Calculated properties

(10-10)-oriented Sc2Hf3N4 surface (P-3m1, trigonal), 8.3 Å film by HSE06 hybrid DFT → theoretical band gap 0.00 eV